Simulation summary

r2SCAN+rVV10 on rescaled rev-vdW-DF2 geometries run on O out-diffusion at the Rh(100) surface, O overlayer of areal density 10.4 nm⁻² (6 atoms per cell), most weakly held atom rising from its optimal site 2.15 to 4.3 Å beneath the surface to its optimal site no more than 2.15 Å beneath it, remainder left adsorbed (remark: not checked against measurements; the layer reconstructs the surface, and other reconstructions may be lower; not the effective barrier, as the route passes a lower minimum that would trap the atom) finished: energy of the saddle point relative to the starting site, without zero-point energy = 1.29 eV
RPBE on rescaled rev-vdW-DF2 geometries run on inward diffusion of silicon at the Al-terminated (110) face of γ-TiAl, indices of the four-atom cell, 1.5 Si atoms/nm², from its most stable site up to 2.15 Å deep to that 2.15 to 5 Å deep (remark: not checked against measurements; a whole plane shifted sideways, so it may depend on the slab's size; metastable, as a structure with a displaced host atom lies over 1 eV lower; the saddle leads to a state with a displaced host atom; not the effective barrier, as the route passes a lower minimum that would trap the atom) finished: energy of the saddle point relative to the starting site, without zero-point energy = 1.02 eV